PET-OMat-S (machine-learned potential) gives LaRh2PtB (P4/mmm, no. 123) a wavenumber of the lowest-lying optical phonon at the Brillouin zone centre (negative if imaginary) of 69.70 cm^-1.

r2SCAN+D3(BJ) predicts that InPbS3 (P-31m, no. 162) has a volume of 27.7 Å3/atom.

GW (G₀W₀@PBEsol) predicts that Ba2AlTaO6 (Fm-3m, no. 225) (at p = 10 GPa) has a calculated bandgap energy of 5.38 eV.

HSEsol gives HfZn3Ga3 (R-3m, no. 166) (at the lattice parameters of VZn3Ga3) a DOS within ~0.2 eV of EF of 0.200 states/eV per atom.